According to DFT-r2SCAN, CrZrO5 (Pnma) has a formation enthalpy of -2.6 eV/atom.
According to DFT-HSE06, HfBa₂O₄ (I4/mmm, tetragonal) has a calculated bandgap of 4.8 eV.